Calculated properties

orthorhombic TiMoAl4 (Amm2), neutral Va_Al center (site 2 of 4), -1% biaxial epitaxial strain on (010) (ordered-phase indexing), 36-atom simulation cell / PBEsol / mean outward shift of the defect site's first shell of neighbours: -0.041 Å / largest shift of a host atom: 0.162 Å
cubic Ta4Co2N (Fd-3m), neutral Va_Co center, 28 atoms per supercell / PBE / mean outward shift of the defect site's first shell of neighbours: -0.006 Å / largest shift of a host atom: 0.197 Å
trigonal ordered Cd0.75Hg0.25S0.75Se0.25 (P3m1), neutral Va_Cd center (site 1 of 3), 32 atoms per supercell / r2SCAN / mean outward shift of the defect site's first shell of neighbours: -0.045 Å / largest shift of a host atom: 0.221 Å
In2AlN3 (Imm2), neutral Al-on-In antisite, 30-atom cell / PBEsol / mean outward shift of the defect site's first shell of neighbours: -0.210 Å / largest shift of a host atom: 0.222 Å
orthorhombic Mg5ZnO6 (Amm2), neutral Va_Zn center, 48 atoms per supercell / PBEsol / mean outward shift of the defect site's first shell of neighbours: 0.174 Å / largest shift of a host atom: 0.192 Å
orthorhombic hafnium chloronitride (Pmmn), neutral Va_N center, 24 atoms per supercell / PBE+D3(BJ) / mean outward shift of the defect site's first shell of neighbours: 0.035 Å / largest shift of a host atom: 0.101 Å
orthorhombic ordered W0.25Mo0.75S2 (Pmm2), neutral Va_S center (site 4 of 4), 24 atoms per supercell / PBE+D3(BJ) / mean outward shift of the defect site's first shell of neighbours: -0.026 Å / largest shift of a host atom: 0.039 Å
SnGe5Se6 (Pm), neutral Se vacancy (site 2 of 4), 24-atom cell / PBEsol / mean outward shift of the defect site's first shell of neighbours: -0.155 Å / largest shift of a host atom: 0.626 Å